{"compound": "aluminium nitride", "system": "Ca–Zn complex (Ca_Al–Zn_Al), charge +1, spin 3/2, about Cs symmetry, nucleus: Ca with 5 N at 2.19 to 2.74 Å, part of the defect, 2.22 Å from the atom with the most spin", "method": "DD-PBE0 on HSE06 geometries", "remark": "a state with opposed spins is lower; the ground state is unsure; the isotropic part lacks core polarization", "isotropic ⁴³Ca hyperfine coupling a [MHz]": -21.9, "anisotropic ⁴³Ca hyperfine constant b (A∥ = a + 2b) [MHz]": 2.50}
{"compound": "α-aluminum(III) oxide", "system": "Ca–Cl complex (Ca_Al–Cl_O), charge +2, spin 1, about C1 symmetry, nucleus: Ca with 7 O at 2.09 to 2.84 Å and 1 Cl at 2.50 Å, part of the defect, 4.04 Å from the atom with the most spin", "method": "r2SCAN on HSE06 geometries", "remark": "the isotropic part lacks core polarization", "isotropic ⁴³Ca hyperfine coupling a [MHz]": -11.1, "anisotropic ⁴³Ca hyperfine constant b (A∥ = a + 2b) [MHz]": -1.84}